{"formula": "AlN", "case": "B–Ge defect pair (B_Al–Ge_Al), charge state +1, Cs symmetry", "xc": "RPBE at r2SCAN's lattice", "⟨d(B–N)⟩ over 3 N neighbors of the defect B [Å]": 1.644}